Calculated properties

HSE06-D3(BJ)//r2SCAN+rVV10 with a CCSD(T) cluster correction run on α-cristobalite SiO2(101) with 4.9 F per nm², etch step (*O)SiF3 + H(g) → *OH + SiF3(g) (H• breaking the last Si-O back bond, from the O side; once the site has reacted with 2 HF), 1.63 nm² cell (remark: this method missed its lab check on barriers; a lower path may exist; semilocal DFT tends to lower or remove radicals' barriers) finished: activation barrier relative to the adsorbed reactants = 1.89 eV, saddle-point energy relative to the separated-reactant asymptote = 1.88 eV, reverse barrier height measured from the adsorbed product state = 1.23 eV, overall activation energy (maximum energy rise from any state to any later state, desorption included) = 1.89 eV
LAK on r2SCAN geometries run on amorphous InGaZnO4, O atom (neighbours Ga at 1.87 Å (which has 4 O), In at 2.12 Å (4 O), In at 2.13 Å (5 O); 2.5 Å from the defect) at an O vacancy (charge +1; the missing O was bonded to 3 In and 1 Zn; nearest metals In at 1.8 Å, Zn at 1.9 Å, In at 2.5 Å, In at 2.6 Å and Ga at 3.5 Å) (remark: not checked against measurements; a learned potential made the glass; this form is never the stable one in HSE06) finished: A_iso(¹⁷O) = -52.5 MHz, smallest-magnitude ¹⁷O A-tensor principal component = -40.1 MHz, oxygen-17 principal hyperfine parameter A of intermediate magnitude = -40.8 MHz, ¹⁷O hyperfine coupling Azz (largest-magnitude principal value) = -76.7 MHz